Calculated properties

* K2MgSe2 (130) surface (Ibam, no. 72): r2SCAN+rVV10 surface energy 0.36 J/m^2
* Ag2GaO4 (105) surface (I41/amd, no. 141): r2SCAN meta-GGA surface energy 0.68 J/m^2
* Fe5GaGe2 (I4/mmm, no. 139): r2SCAN meta-GGA equilibrium crystal shape (ECS) elongation 1.08, flatness of the crystal's equilibrium form 1, mean surface energy of the equilibrium morphology 1.25 J/m^2, formation energy E_f of 5 nm NPs 0.148 eV atom⁻¹, equilibrium morphology sphericity 0.90
* LiHf2Ti4C3S6 (C2/m, no. 12): r2SCAN meta-GGA formation enthalpy -1.35 eV atom⁻¹
* Hf5Ge2N4 (R-3m, no. 166): r2SCAN meta-GGA atomic volume 13.6 Å³/atom
* Cs2LiW2NSe6 (P-421m): r2SCAN+rVV10 net spin moment 0.00 μ_B/atom
* LiBa3SbO6 (10-11) surface (R-3c, no. 167): r2SCAN meta-GGA (remark: may be polar) surface energy 1.00 J/m^2
* Ba3Hf2O7 (I4/mmm, no. 139): a fit to the RPA's screening (on r2SCAN's bands) inverse screening length 1.40 Å⁻¹
* LuCoSi (Pnma), (101) surface: r2SCAN meta-GGA surface energy 1.45 J/m^2
* BaPbO2 (P21/c, no. 14): r2SCAN meta-GGA net spin moment 0.00 μ_B/atom
* CsRbSc6Hf4N12 (P2/m, no. 10): r2SCAN meta-GGA formation enthalpy -1.84 eV atom⁻¹
* BaGa2Te4 (P4/nbm, no. 125): r2SCAN+rVV10 calculated E_g^dir 0.78 eV
* GaAlSb2 (I-42d, no. 122): r2SCAN+rVV10 formation enthalpy -0.22 eV atom⁻¹
* Ti4C3F (P63/mmc, no. 194): r2SCAN meta-GGA density ρ 4.72 g/cm^3, cohesive energy of the solid 6.58 eV atom⁻¹, density of states at the Fermi level 0.621 per eV per atom
* Cd31CmPTe23S8 (Cm, no. 8): r2SCAN+rVV10 rigidity modulus 13 GPa, Young modulus 36 GPa
* Mg2WMoN4 (Pm, no. 6): r2SCAN meta-GGA rigidity modulus 145 GPa, Young modulus 362 GPa
* K2W2O7 (Cmce), (001) surface: r2SCAN meta-GGA (remark: may be polar) surface energy 1.04 J/m^2
* Bi2Te3 (C2/m, no. 12): r2SCAN+D4 formation enthalpy -0.24 eV atom⁻¹ [lab value: Bi2Te3 (R-3m): formation enthalpy -0.16 eV/atom (298 K)]
* HfTi4N6 (Cmcm): r2SCAN meta-GGA atomic volume 10.0 Å³/atom
* FeTi2VO6 (100) surface (P1, no. 1), on: cation: r2SCAN+U adsorption energy E_ads of CO on a surface metal or metalloid cation -1.10 eV
* Lu2O2S (01-12) surface (P-3m1, no. 164): r2SCAN meta-GGA surface energy 1.12 J/m^2
* BaAgTeF (P4/mmm, no. 123): r2SCAN+rVV10 bulk modulus B_0 51 GPa
* Ta3IrGe2C (Fd-3m, no. 227): DFT (PBEsol) net spin moment 0.00 μ_B/atom
* Ba2InAlO5 (P63/mmc, no. 194): HSE06 (on a learned potential's structures, which DFT didn't relax again where its forces were small, with any size correction from that potential's own relaxations, and in HSE06's lattice) O vacancy migration barrier along the lowest-energy path (HSE06) 0.51 eV